First-principles data

crystal & space group & theory & surface energy per unit area [J m-2] \\
\hline
Cs2Te(211) & I-42d, tetragonal & r²SCAN+rVV10 & 0.21 \\